Formula & Symmetry & Theory & Remark & Energy of mixing from SrNiSi3 and SrNiGe3 in the I4mm structure [meV/atom] \\
\hline
SrNiSiGe2 & Fmm2, No. 42 & TM & doubtful: it includes the strain energy of another functional's geometry & 13.87 \\